{"formula": "amorphous Ga-Zn mixed oxide with a molar Ga-to-Zn ratio of 5:1", "case": "Ga atom (bonded to 5 O; 3.36 Å from the defect) at an O vacancy holding one H (charge -1; as H on metal; the missing O was bonded to 3 Ga and 1 Zn; nearest metals Ga at 1.6 Å, Ga at 1.7 Å, Ga at 2.3 Å, Zn at 2.6 Å and Ga at 3.4 Å)", "xc": "DFT (r2SCAN)", "remark": "not checked against measurements; a learned potential made the glass; metals trap two of the electrons; without the cell's charged background, about 0.2 eV higher per unit of positive charge; with the core hole its sign may differ", "initial-state Ga 1s binding-energy shift (relative to its element's mean in the defect-free film) [eV]": -0.05, "initial-state Ga 1s binding-energy shift (relative to the same atom without the defect) [eV]": -0.08}
{"formula": "amorphous In-Ga oxide (In:Ga = 1:5)", "case": "Ga atom (bonded to 6 O; to 5 O without the defect; 2.62 Å from the defect) at interstitial H (charge +1; as a hydroxyl; nearest metals Ga at 2.3 Å, Ga at 2.5 Å, Ga at 2.6 Å, Ga at 3.0 Å and Ga at 3.2 Å)", "xc": "DFT (r2SCAN)", "remark": "not checked against measurements; a learned potential made the glass; without the cell's charged background, about 0.2 eV higher per unit of positive charge; with the core hole its sign may differ", "initial-state Ga 1s binding-energy shift (relative to its element's mean in the defect-free film) [eV]": -0.24, "initial-state Ga 1s binding-energy shift (relative to the same atom without the defect) [eV]": 0.22}